{"compound": "dissociation of MoOBr3* into MoBr3* and O* on Si-terminated hexagonal MoSi2(10-11)", "method": "rev-vdW-DF2", "remark": "this method missed its lab check; the surface itself rearranges; further bonds break past the saddle", "activation barrier relative to the adsorbed reactant [eV]": 0.88}
{"compound": "amorphous multicomponent oxide with In, Ga and Zn cations in a mole ratio of 4:1:1", "system": "In atom (bonded to 6 O; 3.89 Å from the defect) at an O vacancy (charge +2; the missing O was bonded to 3 In and 1 Ga; nearest metals Ga at 2.3 Å, In at 2.6 Å, In at 2.6 Å, In at 2.6 Å and Zn at 2.7 Å)", "method": "DFT (r2SCAN)", "remark": "not checked against measurements; a learned potential made the glass; without the cell's charged background, about 0.2 eV higher per unit of positive charge; with the core hole its sign may differ", "initial-state In 1s binding energy relative to the average for indium in the defect-free film [eV]": -0.11, "initial-state chemical shift of the In 1s XPS binding energy from the same atom's defect-free value [eV]": -0.10}
{"compound": "ordered Hf0.5Zr0.5O2", "space_group": "Pc", "system": "Hf-site Ga complexed with Hf-site Ti, polar orthorhombic phase, Hf and Zr in alternate (001) planes, charge 0, spin 1/2, about C1 symmetry, nucleus: Zr with 7 O at 2.03 to 2.25 Å, 2.18 Å from the atom with the most spin", "method": "PBEsol on HSE06 geometries", "remark": "a lower, rearranged state exists", "net unpaired spin inside the atomic Voronoi polyhedron [electrons]": -0.004}
{"compound": "antiferrodistortive strontium titanate", "system": "Ti-site Al complexed with the O vacancy, charge +1, on the O site with 2 Ti at 1.96 Å and 4 Sr at 2.76 Å, atom: O with 1 Al at 1.78 Å, 1 Ti at 1.93 Å and 4 Sr at 2.75 to 2.80 Å, 1.8 Å from the defect", "method": "PBEsol ΔSCF on r2SCAN geometries", "remark": "such values missed their lab check", "O 1s BE shift referenced to the same crystallographic site in the pristine host [eV]": 0.38, "O 1s core-level shift with respect to the site-averaged pristine bulk value [eV]": 0.39}
{"compound": "am-Ga2O3", "system": "O atom (bonded to 3 Ga; 2.72 Å from the defect) at interstitial H (charge -1; as a hydroxyl; nearest metals Ga at 2.4 Å, Ga at 2.4 Å, Ga at 2.6 Å, Ga at 2.6 Å and Ga at 2.6 Å)", "method": "HSE06 on r2SCAN geometries", "remark": "such values missed their lab check; a learned potential made the glass; metals trap two of the electrons; includes a lasting rearrangement of the glass", "¹⁷O C_Q [MHz]": 5.57}
{"compound": "RuAl", "space_group": "Pm-3m", "system": "randomly placed Si atoms on Al sites, 25.0 per 100 lattice sites, or 50% of the Al sites", "method": "r2SCAN on PBEsol geometries", "N(E_F) [states/(eV atom)]": 0.40}
{"compound": "ZrB2 (zirconium diboride)", "space_group": "P6/mmm", "system": "Sn diffusing by the vacancy mechanism, substitutional on the Zr site, paired with V_Zr", "method": "RPBE on r2SCAN geometries", "remark": "not checked against measurements; may not be converged with the cell's size", "binding energy of the solute–vacancy pair (positive values mean binding) [eV]": 0.50}
{"compound": "V2AlC", "space_group": "P63/mmc", "system": "B migration by the interstitial mechanism, in the fastest direction, within the (001) plane", "method": "r2SCAN + harmonic transition-state theory", "remark": "not checked against measurements; most of the impurity would be trapped at vacancies, so a measured diffusivity would be lower", "base-10 logarithm of the diffusivity D (m²/s) at 100 °C": -17.5, "base-10 logarithm of the diffusivity D (m²/s) at 400 °C": -12.7, "base-10 logarithm of the diffusivity D (m²/s) at 800 °C": -10.5, "diffusion activation energy Q (from the slope of the Arrhenius plot at 400 °C) [eV]": 0.79, "log₁₀ of the diffusivity prefactor in m²/s at 400 °C": -6.8}
{"compound": "aqueous reaction S(O)2(OH)(OOH) + H14Si9 (SMILES [SiH2]1[SiH]2[SiH2][SiH]3[SiH2][SiH]1[SiH2][SiH]3[SiH2]2) → H2SO4 + H14OSi9 (SMILES O[Si]12[SiH2][SiH]3[SiH2][SiH]([SiH2][SiH]1[SiH2]3)[SiH2]2)", "system": "undissociated species, c = 1 mol/L, pure H2O as implicit solvent only", "method": "LC-ωPBE-D3(BJ)/SMD//B3LYP-D4", "remark": "checked against only a few measurements", "change in Gibbs energy on reaction at 25 °C [kJ/mol]": -420.8}
{"compound": "aqueous ring-opening hydrolysis of Si(NH2)2NH(SiH2NH) (a cluster representing silicon nitride) via H3PO4-assisted Si–N cleavage at Si(NH2)2-NH", "system": "3 additional explicit H₂O, etchant at 1 mol L⁻¹, associative reaction path", "method": "ωB97M-V/SMD//B3LYP-D4", "remark": "this method missed its lab check; in ωB97M-V/SMD it lies below a neighboring minimum, so is no barrier from that side", "Gibbs free energy of the second transition state (H transfer) relative to the separated reactants at 25 °C [kJ/mol]": -5.4, "free energy of the H-transfer transition state TS4 relative to the isolated reactants at 25 °C [kJ/mol]": -56.6, "Gibbs energy of the hydrogen-transfer transition state TS5 referenced to infinitely separated reactants at 25 °C [kJ/mol]": -79.6}
{"compound": "pristine C54 TiSi2(001)", "system": "C atom (bonded to O and Co, and to 2 Si and Ti of the surface; one of 4 alike) of intact adsorbed dicobalt hexacarbonyl tert-butylacetylene, adsorbed at a surface density of 0.64 × 10¹⁴ per cm²", "method": "r2SCAN on r2SCAN+rVV10 geometries", "remark": "the thin slab distorts; the surface is metastable, as it has a lower form; partly dissociated, with a bond stretched by over 18%", "net Bader charge of the carbon atom in the ground state [e]": -0.51, "final-state Bader charge of C, including the core-hole charge [e]": -0.97, "adsorbate Bader electron gain in the core-hole state (overstates charge transfer)": 0.97, "difference between the highest and lowest initial-state C 1s shifts of like atoms [eV]": 0.30}
{"compound": "Sc at the coincidence interface of Cu(111) with β-Si3N4(0001)", "system": "substituting on the most compressed Cu site, one solute atom per 0.50 nm², matched at 9:1 surface cells, rotated by 0°, Si3N4 strained by -0.3% and -0.3%", "method": "DFT (r2SCAN)", "remark": "not checked against measurements; an idealized interface, with no sites tried inside the Si3N4", "segregation energy from substitutional solution in bulk copper (negative when the solute is bound) [eV]": 0.27}